DFT results

| Crystal | System | Functional | Remark | Infrared intensity (per cell, field normal to the surface) [km/mol] |
|---|---|---|---|---|
| Si(111)–CH3 at 100% coverage of the Si atop sites | band of the Si-C stretch of CH3 bonded to Si (mixed with the motion of the slab's own bonds; 9 modes per cell), 1.2 nm² cell | rev-vdW-DF2 | not checked against measurements | 22 |
| amorphous SiO2 slab bearing 4.1 OH per square nanometer of surface | band of the bend of OH bonded to Si (mixed with the motion of the slab's own bonds; Si-O stretch of OH bonded to Si; the 2nd highest in wavenumber of 3 such; one mode per cell) at the reacting site after the step O-H* + SiMe3Cl → O-SiMe3* + HCl, 1.5 nm² cell | rev-vdW-DF2 | not checked against measurements; one small patch, and a learned potential made the glass; the product may have lower forms | 0.8 |